First-principles data

Compound & System & Method & γ_surf [J m⁻²] \\
\hline
C40 niobium disilicide & (10-11) surface & DFT (r2SCAN) & 1.9 \\